First-principles data

ZnO (space group P6_3mc) doped with 5.9×10²⁰ cm⁻³ of Br replacing 1.39% of the O atoms, periodic array of neutral dopants, at the undoped r2SCAN lattice, no spin-orbit coupling; r2SCAN (remark: not checked against measurements); shift on doping of the lowest level into which the valence band edge splits: -0.238 eV; spectral weight of the lowest level into which the valence band edge splits: 8 %; shift on doping of the second-lowest level into which the valence band edge splits: 0.020 eV; spectral weight of the second-lowest level into which the valence band edge splits: 87 %
Ta_2 adsorbed on the (2×1) O/W(110) surface with 0.50 ML O in triply coordinated sites, lowest form found, including any reaction with the surface; r2SCAN+rVV10 (remark: this method missed its lab check; it reacts with the surface, and a lower structure may well be missing); binding energy per atom against isolated adatoms (positive if bound): 1.00 eV; energy per atom relative to the bulk metal: 0.24 eV; binding energy per atom against free atoms (positive if bound): 8.07 eV
elementary step C2H2* → CHC* + H* on RuSi(110) (CsCl structure, Ru/Si termination) precovered with 14.4 Si nm⁻², 0.97 nm² cell; RPBE//rev-vdW-DF2 (remark: an adsorbed state may be short-lived; the surface itself rearranges; the barrier may be too high, as the path starts above the reactants' lowest state; the barrier may be too low, as DFT didn't follow the whole path); reverse activation barrier from the separately adsorbed products: 1.09 eV
Al3Sc in Pm-3m, randomly placed Pd atoms on Al sites, 2.9 per 100 lattice sites, or 4% of the Al sites; LDA on PBEsol geometries; density of states at the Fermi level: 0.33 states/(eV atom)
Ta in Im-3m, randomly placed Ti atoms on Ta sites, 12.0 per 100 lattice sites; r2SCAN on PBEsol geometries; density of states at the Fermi level: 1.3 states/(eV atom)
In4/Ir(111), lowest form found, unreacted with the surface; PBEsol (remark: the same calculation in r2SCAN+rVV10 missed its lab check; a larger cell may hold a lower, longer shape); binding energy per atom against isolated adatoms (positive if bound): 0.08 eV; energy to detach one atom as an isolated adatom: 0.09 eV; binding energy per atom against free atoms (positive if bound): 3.67 eV; energy to split into adsorbed clusters of 2 and 2 atoms: 0.22 eV
A-type lanthana, Cu replacing La, charge -1, spin 1/2, about Cs symmetry, nucleus: La with 7 O at 2.36 to 2.82 Å, 4.03 Å from the atom with the most spin, mean of 2 alike; DD-PBE0 on HSE06 geometries; net spin on the atom (in its Voronoi cell): 0.003 electrons
4H-SiC in P63mc, Zn on Si's site, on the hexagonal site of Si, net spin 3 μB at charge +1 and 2 μB at charge 0; HSE06 (remark: the spin is unsure; such values missed their lab check); relaxation energy (charge +1, from the geometry of charge 0): 0.27 eV; Huang Rhys factor (charge +1, from the geometry of charge 0): 5.0; effective phonon energy (charge +1, along the +1/0 configuration coordinate): 43 meV; relaxation energy (charge 0, from the geometry of charge +1): 0.32 eV; Huang Rhys factor (charge 0, from the geometry of charge +1): 5.4; effective phonon energy (charge 0, along the +1/0 configuration coordinate): 50 meV
c-SrTiO3:W (Pm-3m) with W_Ti on 12.5% of Ti sites, 2.1×10²¹ cm⁻³, periodic array of neutral dopants, at the undoped r2SCAN lattice, no spin-orbit coupling; HSE06 on r2SCAN geometries (remark: not checked against measurements); shift of the valence band edge on doping (aligned at the host's cores): -0.219 eV; spectral weight kept by the valence band edge: 99 %; share of the valence band edge on W: 0.0 %; shift of the conduction band edge on doping (aligned at the host's cores): -0.355 eV; spectral weight kept by the conduction band edge: 60 %; share of the conduction band edge on W: 27 %
La/Nb co-substituted Pca2₁ HfO2 (La on 6.25% of cation sites, Nb on 6.25% of cation sites), (001) film at 0% biaxial strain, one quasi-random Hf28La2Nb2O64 cell, uniform polarization reversal with the polar and spacer layers swapping roles; r2SCAN+rVV10 (remark: not checked against measurements); switching barrier: 54.5 meV per formula unit; energy of the reversed state relative to the start, with the dopants left in place: -3.2 meV per formula unit; spontaneous polarization (half the charge switched along c): 52.1 μC/cm²
amorphous In-Ga-Zn oxide (In:Ga:Zn = 5:1:3), Zn atom (bonded to 4 O; to 5 O without the defect; 2.74 Å from the defect) at an O vacancy with one H 2.5 Å away (charge -1; as H on metal; the missing O was bonded to 2 In, 1 Ga and 1 Zn; the metals nearest to the vacant site are In at 1.8 Å, In at 1.9 Å, In at 2.7 Å, In at 3.3 Å and Ga at 3.6 Å); r2SCAN (remark: not checked against measurements; a learned potential made the glass; it may ionize in a larger cell; metals trap two of the electrons, and in HSE06 such forms are almost never as stable as charge +1; without the cell's charged background, about 0.2 eV higher per unit of positive charge; with the core hole its sign may differ); initial-state Zn 1s binding-energy shift (relative to its element's mean in the defect-free film): -0.01 eV; initial-state Zn 1s binding-energy shift (relative to the same atom without the defect): 0.26 eV
bilayer of MoSiGeN4 (N-Si-N-Mo-N-Ge-N from the bottom) on WSi2N4 in AbBcBbA CbBaBbC stacking, sites lettered from the bottom, anions in capitals, strained to a common lattice; r2SCAN+rVV10 (remark: not checked against measurements); valence band maximum relative to the vacuum above (at Γ): -5.710 eV; share of the valence band maximum on layer 1 from the bottom: 97 %; share of the valence band maximum on layer 2 from the bottom: 3 %; conduction band minimum relative to the vacuum above (at K): -4.264 eV; share of the conduction band minimum on layer 1 from the bottom: 0.00 %; share of the conduction band minimum on layer 2 from the bottom: 100 %
the aqueous conversion of [WO(C2O4)3]²⁻ (pentagonal bipyramidal, singlet, ligand bound by 6 carboxyl O) to [WO2(C2HO4)2(C2O4)]²⁻ (octahedral, singlet, ligand bound by 4 carboxyl O, protonated at carboxyl O ×2), balanced by liquid water; ligand, in any protonation state: oxalate; LC-ωPBE-D3(BJ)/SMD//B3LYP-D4 with no outer waters (remark: not checked against measurements); standard Gibbs energy change at 25 °C: 23.3 kJ/mol
the reaction NiCl2* → NiCl* + Cl* on Al/Ni-terminated NiAl(110) precovered with 12.8 Al per nm², 0.94 nm² cell; rev-vdW-DF2 (remark: this method missed its lab check on clean surfaces' barriers; the surface itself rearranges); reverse activation barrier from the separately adsorbed products: 0.51 eV
wurtzite BeO in P63mc, Sr on Be's site; r2SCAN with HSE06 band edges (remark: the carriers may be the host's own; the host's gap may be too narrow; the carriers probably lie mostly on the host's atoms); transition level above valence band (0/-2): 9.05 eV; transition level below conduction band (0/-2): 0.51 eV
gas-phase ligand exchange between WCl5 and GeH4 to form WHCl4 and GeH3Cl; ωB97X-D3(BJ); W-H distance (new bond in the first product): 1.68 Å; W-H Mayer bond order (new bond in the first product): 0.93; Hirshfeld charge on the W in the first product: 0.49 e; Ge-Cl distance (new bond in the second product): 2.15 Å; Ge-Cl Mayer bond order (new bond in the second product): 1.01; Hirshfeld charge on the Ge in the second product: 0.33 e
monoclinic ZrO2 in P21/c, Rh on Zr's site, charge 0, spin 1/2, about C1 symmetry; HSE06; net spin on all the O atoms: 0.29 electrons; net spin on all the Rh atoms: 0.71 electrons; net spin on all the Zr atoms: 0.01 electrons
substitutional Pd on the W site in amorphous W50Si20N30, mean over sites; r2SCAN (remark: a learned potential made the glass); Bader charge of Pd: -0.26 e; Bader volume of Pd: 16.3 Å³; magnetic moment of Pd: 0 μB; distance from Pd to its nearest atom: 2.10 Å
process e⁻ + Cr(CO)4(N2) → Cr(CO)4⁻ + N2 (DEA, gas phase); PBE0-D3(BJ)//ωB97X-D3(BJ) (remark: not checked against measurements); thermochemical threshold energy at 0 K: -0.85 eV
gas-phase addition reaction of MoOCl3 with N2H4 giving Mo(NH2NH)(OH)Cl3; transition-state theory with Eckart tunneling on CCSD(T)//ωB97X-D3(BJ) (remark: not checked against measurements; may be far slower at low pressure; the pair may be trapped as a complex; its basis overbinds saddles with such heavy atoms, so the barrier is probably too low); log10 of the rate constant in cm³ molecule⁻¹ s⁻¹ (100 °C, high-pressure limit): -21.6; log10 of the rate constant in cm³ molecule⁻¹ s⁻¹ (200 °C, high-pressure limit): -20.5; log10 of the rate constant in cm³ molecule⁻¹ s⁻¹ (300 °C, high-pressure limit): -19.7; log10 of the rate constant in cm³ molecule⁻¹ s⁻¹ (400 °C, high-pressure limit): -19.0
sphalerite-type GaN with Zn and Mo occupying 25% and 8.33% of the cation sublattice, respectively, stress-free, one quasi-random Ga32Zn12Mo4N48 cell; r2SCAN+rVV10; volume per cation site: 23.31 Å³
intermediate in the aqueous cleavage of the Si-O bond of Si(OH)3-OPO(OH)2 (a cluster model of phosphosilicate glass) by HO2⁻ (keeping its O-O bond), 3 further explicit waters, etchant at 1 mol/L, associative path; at this point: adduct; B3LYP-D4/C-PCM; Si-O distance (bond to the leaving group): 1.815 Å
non-crystalline In–Ga–Zn oxide with [In]:[Ga]:[Zn] = 3:2:1, Ga atom (bonded to 5 O; 2.65 Å from the defect) at an O vacancy (charge 0; the missing O was bonded to 1 In, 2 Ga and 1 Zn; nearest metals In at 1.6 Å, Ga at 1.6 Å, Ga at 2.7 Å, Zn at 3.1 Å and Ga at 3.2 Å); LAK on r2SCAN geometries (remark: such values missed their lab check; a learned potential made the glass; the structure isn't a minimum in HSE06); quadrupole coupling C_Q of ⁷¹Ga: 27.8 MHz
adsorbate-free Cu (100) facet, N atom (in C6H18N3Sn; bonded to 2 C and Sn; one of 2 alike) of reacted Sn(NMe2)4 (split into C6H18N3Sn (on Cu) and C2H6N (on Cu)), coverage 0.99 per nm²; RPBE ΔSCF on r2SCAN+rVV10 geometries (remark: its lab check passed, but had no case like this; other products may be lower); core-level N 1s binding energy (from the Fermi level, calibrated to one measured line): 397.58 eV